Calculated properties

Calculations on trigonal Ba₂Bi₂Se₅ (P3̄m1, trigonal) with LDA yield an electron band mass of 0.20 mₑ. With r2SCAN+rVV10, we obtain for monoclinic SnCl₄ (P2/c, monoclinic) an electron band mass of 0.81 mₑ.